DFT results

At the GGA-PBEsol level, InYLi$_2$O$_4$ (space group No. 119) shows a formation energy of -2.4 eV per atom.

According to MACE-MPA-0 (machine-learned potential), AuAg2 (space group I4/mmm) has a formation energy of 0.0 eV per atom.

According to rev-vdW-DF2, GeMo₂Si₇Ta₂ (space group No. 99) has a formation energy of -0.3 eV per atom.

At the SevenNet-0 (machine-learned potential) level, RhPtO4 (space group Pmmm) (+2.4% biaxial strain in the (001) plane, other dimensions held) shows an energy relative to the unstrained cell of 23.01 meV/atom and a mean in-plane stress, positive in tension of 13.13 GPa.

According to GGA-PBE, Al$_2$YN$_3$ (space group No. 71) has a mean electron effective mass of 0.39 electron masses.

At the GFN1-xTB (tight binding) level, ordered In$_{0.5}$Al$_{0.5}$P (space group No. 115) (uniaxial strain ∥ [001]: -2%) shows an energy relative to the unstrained cell of 1.430 meV/atom and a uniaxial stress, positive in tension of -0.942 GPa.

At the MACE-MPA-0 (machine-learned potential) level, ordered In$_{0.5}$Al$_{0.5}$N (space group No. 33) shows a volume of 13 Å³ per atom.

At the GGA-PBEsol level, NiPdPtRu (space group No. 47) ([001], [010] shear strain component = +3%) shows a mean distance to the nearest neighbour of 2.627 Å, a shortest distance from Pt to its first shell of neighbours of 2.627 Å and a longest distance from Pt to its first shell of neighbours of 2.707 Å.